First-principles data

Formula	Theory	r(Ti···C) of the scissile bond in the transition structure [Å]	abs(ν_imag) at the TS, rigid slab [1/cm]	Bader charge on the adsorbate in the transition state (net) [e]	ΔZPE‡ (forward) [eV]
formation of Ti(C6H6)* and cyclo[CCHCHCHCHCH]* from Ti(cyclo[CCHCHCHCHCH])(C6H6)* on the Al3Ti(110) surface terminated by Al atoms	rev-vdW-DF2	3.03	75	-0.34	0.00